Computed values

| crystal | symmetry | case | functional | remark | result |
|---|---|---|---|---|---|
| perovskite-type BaZrO3 in which tin replaces 6 of the zirconium atoms in 8 formula units | - | P4/mmm, one SQS, σ_ij = 0 | r2SCAN+rVV10 | not checked against measurements | effective coordination number of Sn 6; largest deviation of Sn from its ideal lattice site 0.00 Å; mean bond distance around Zr 2.085 Å; length of the shortest bond to any zirconium atom 2.076 Å; effective coordination number of Zr 6; largest deviation of Zr from its ideal lattice site 0.00 Å |
| cubic ordered Ga0.25Al0.75P | P-43m | Li atom occupying an Al lattice site (Li_Al), alloy with an ordered atomic arrangement | r2SCAN | the spin is unsure | no. of unpaired e⁻ (charge +4) 0.0; no. of unpaired e⁻ (charge 0) 2; no. of unpaired e⁻ (charge -1) 1; no. of unpaired e⁻ (charge -2) 0.0 |
| freestanding (001)-oriented Hf0.5Zr0.5O2 thin film 6 cation layers thick, cut from the ferroelectric orthorhombic Pca2_1 phase | - | polar axis c, Hf and Zr in alternating planes, 1×2 cell, with 2 OH⁻ on the positive face and 2 H⁺ on the negative face, doped with 1 Zn for Hf and 1 O vacancy per 53 Å² cell, dopants in the outermost cation layer at the negative face | r2SCAN+rVV10 | not checked against measurements; includes a lasting rearrangement of the host; sensitive to the arrangement of H; the k-mesh can miss a band edge | ionization potential E_vac − E_VBM at the positively polarized surface 6.57 eV; ionisation energy at the polarisation's negative face 6.50 eV; E_ea (positively polarised face) 2.65 eV; electron affinity (negative polarization face) 2.58 eV; theoretical E_g (counting any surface states) 3.91 eV |
| the gas-phase abstraction Mo(PhMe)2 + H → Mo(cyclo[C(CH2)CHCHCHCHCH])(PhMe) + H2 | - | - | PW6B95-D3(BJ)//ωB97X-D3(BJ) | the same calculation in ωB97M-V missed its lab check on activation energies | enthalpic barrier at 298 K from infinitely separated reactants along the doublet reaction path 20.7 kJ/mol |